[DD-PBE0 on HSE06 geometries] diamond cubic Si (Fd3̄m, No. 227), iron–aluminum complex (Feᵢ–Al_Si), charge 0, spin 3/2, about Cs symmetry, nucleus: Si with 4 Si at 2.36 to 2.42 Å and 1 Fe at 2.72 Å, 2.72 Å from the atom with the most spin, mean of 2 alike: integrated spin magnetization in the atom's Voronoi volume = 0.018 electrons